r2SCAN+rVV10 run on one Ar atom on free-standing graphene with a Stone-Wales defect (remark: r2SCAN+rVV10 missed its lab check on the few such cases measured; bonds of the sheet break open) finished: energy relative to the free gas (at the transition state for passing through) = 14.22 eV, barrier to pass through the sheet from its physisorption well = 14.33 eV
RPBE-D3(0) on r2SCAN+rVV10 geometries run on single N2 on free-standing 1L 1H-MoS2 (one molecule) with one Mo and all six of its S neighbours missing (remark: r2SCAN+rVV10 missed its lab check on the few such cases measured; the empty opening is metastable; the gas bonds to the opening on its way, and may stay there; the molecule can also react with the sheet; partly strain, at r2SCAN+rVV10's lattice constant) finished: energy relative to the free gas (at the transition state for passing through) = 0.131 eV, barrier to pass through the sheet from its physisorption well = 0.273 eV